DFT-HSE06 predicts that SnGeTe2 (Cm) has a computed Eg of 0.5 eV. LAK gives Pb2GeSi (C2/m) a volume per atom of 33 A^3/atom. PBE0@PBE gives ZrO2 (P42/nmc) (-3% biaxial strain in the (001) plane) a computed Eg (direct) of 7.088 eV. In experiments on ZrO2 (tetragonal, P42/nmc), the smallest direct gap is 5.87 eV (film, nanostructure, 5 nm layers in Al2O3 nanolaminate, Al2O3 absorption subtracted, optical transmission and reflection). r2SCAN0 predicts that CdZnAsI (R3m) has a computed Eg (direct) of 1.399 eV. MACE-MPA-0 (machine-learned potential) gives Cr2 N5 Nb3 (C2/m, No. 12) ((100) in-plane biaxial strain of +2.4%) a volume per atom of 11 A^3/atom. PBE+D4 predicts that Ag2 Li3 Mg3 (Amm2, No. 38) has a DOS within ~0.2 eV of EF of 0.331 states/eV per atom. DFT-PBEsol gives N1 O4 Sc1 (I41/amd, No. 141) a volume per atom of 9 A^3/atom. rigid-ion Morse (force field) predicts that ordered Mg0.5Zn0.5O (Pmn21, No. 31) (under uniaxial strain of +1.5% in the [001] direction) has a strain energy of 0.618 meV per atom and a tension-positive uniaxial stress of 1.145 GPa. DFT-PBE gives Ba1 O6 Sn1 Ti2 (P4/mmm, No. 123) (remark: doubtful) an electron band mass of 0.62 m₀. PET-MAD-S 1.6 (machine-learned potential) predicts that Ge3Si2C7 (Cm) (+1.2% biaxial strain in the (100) plane) has a volume per atom of 11 A^3/atom. DFT (LDA) predicts that ordered AlP0.5As0.5 (Pmn21, No. 31) has a K0 of 81 GPa. DFT-PBE gives V2MnCoAs2 (R3m) a volume per atom of 14 A^3/atom. DFT-PBEsol gives NaHgAs (P4/nmm) a formation enthalpy of -0.2 eV/atom. DFT-PBEsol predicts that a freestanding sheet of H1 O3 P1 Sn1 has a cell parameter a of 4.614 Å and a thickness between the outermost atoms of 4.813 Å. DFT-r2SCAN gives Ti4CN3 (Cmmm) (+1% biaxial strain in the (001) plane) a DOS within ~0.2 eV of EF of 0.358 states/eV per atom, a strain energy of 3.469 meV per atom and a mean in-plane stress σ∥ (positive = tensile) of 5.969 GPa. SevenNet-l3i5 (machine-learned potential) predicts that Al3 N8 Nb3 (P-6, No. 174) has a volume per atom of 14 A^3/atom.